[DFT (PBEsol)] thortveitite (Sc2Si2O7) (space group C2/m) (remark: doubtful: the differences between the cells may be largely numerical noise or rounding): hole conductivity effective mass (directional harmonic mean) = 3.140 m_e
[DFT (PBE)] La2O3 (lanthanum oxide) (space group Ia-3), cell parameters taken from Y2O3: average distance from each atom to its closest neighbor = 2.249 angstrom, mean distance d_avg of the 6 nearest atoms from the La site = 2.298 angstrom
[SCAN] bcc lanthanum, at a pressure of 2 GPa: theoretical bandgap = 0.0 eV [measured: La (γ, Im-3m) at ambient pressure: band gap 0 eV (metallic, no gap)]
[DFT (PBE)] HfSe2 (hafnium diselenide) (space group I-42d): polycrystalline shear modulus in the Voigt-Reuss-Hill approximation = 5.43 GPa, polycrystalline Young's modulus (Hill) = 12.95 GPa, C11 = 13.50 GPa, C12 = -0.75 GPa, C13 = 6.38 GPa
[PBE0@PBE] NaYF4 (sodium yttrium fluoride) (space group R-3m), at a pressure of 5 GPa: theoretical bandgap = 10.3 eV
[DFT (PBEsol)] TaN (tantalum nitride) (space group P-62m), -1.6% [0001] uniaxial strain: average transverse strain = 0.355 %
[HSE06@PBE] MgBaK2P2O8 (space group P-3m1), under biaxial strain of -1.5% in the (0001) plane, other dimensions fixed: theoretical direct band gap = 7.671 eV
[DFT (PBEsol)] HgS (mercury sulfide) (space group P3_121), at a pressure of 1 GPa: volumetric strain = -1.467 %